{"formula": "(211)-oriented G-phase MnAl12 surface", "xc": "r2SCAN", "E_surf [J/m^2]": 1.21}
{"formula": "monoclinic Fe2Si2O7", "sg": "C2/m, no. 12", "xc": "r2SCAN+U", "formation energy [eV/atom]": -2.43}
{"formula": "orthorhombic Mn3V2O8", "xc": "r2SCAN+U", "calculated energy band gap [eV]": 2.02}
{"formula": "tetragonal Ru2SiO7", "sg": "I-4m2, no. 119", "xc": "r2SCAN+rVV10", "largest local moment [μ_B]": 0.72, "volume magnetization μ0M [T]": 0.00, "min(E_non-FM) − EFM [meV per magnetic atom]": -50}
{"formula": "ThGaSi", "sg": "I41md", "case": "compare: mixture", "xc": "LDA", "volume V calculated within the local density approximation (LDA) [A^3/atom]": 20.39, "LDA formation energy [eV/atom]": -0.636}
{"formula": "tetragonal La2WO5", "sg": "P4_2/m, no. 84", "xc": "r2SCAN", "calculated energy band gap [eV]": 0.34}
{"formula": "rhombohedral KGa3Te8Cl12", "sg": "R32, no. 155", "xc": "DD-r2SCANH with spin-orbit coupling", "DD-r2SCANH minimum direct gap minus fundamental gap [eV]": 0.01}
{"formula": "monoclinic YNbO4", "sg": "P2/c, no. 13", "xc": "AFQMC on cohesion (against r2SCAN)", "ΔE_coh (AFQMC − DFT) [eV/atom]": 0.11}